Within DFT-HSE06, AlFeSi in I4mm is found to have an electronic density of states near the Fermi level (within about 0.4 eV) of 0.115 states/eV per atom, a spin polarization ratio near the Fermi energy of 99.65 % and a maximum site-projected spin moment of 1.475 μB. Within DFT-HSE06, In4Au3 in C2/m is found to have an electronic density of states near the Fermi level (within about 0.4 eV) of 0.314 states/eV per atom.